Computed values

PBEsol gives a (001) thin film of ZrTaSi (roughly 7 angstroms thick, using the ordered phase's crystallographic axes) a work function of 3.2 eV.